When the ligand transfer F* + CCl4 → Cl* + CFCl3, which hands Cl to a top Si atom (originally bonded to 3 O and 1 F) on amorphous SiO$_{2}$ with 4.1 F/nm² (1.45 nm² surface cell) is calculated with r2SCAN+rVV10 (remark: one patch of a glass that a learned potential made; the saddle covers only part of the step; the saddle may be that of another motion; the surface is metastable, as it has a lower form), the r(Cl-Si) at the TS, bond formed is 2.11 angstrom, the r(C-F) at the TS, bond formed is 3.15 angstrom, the carbon-chlorine distance in the transition-state geometry, for the bond that breaks is 3.47 angstrom, the fluorine-silicon distance in the transition-state geometry, for the bond that breaks is 1.71 angstrom and the lower bound on the imaginary frequency of the transition state is 63 cm-1.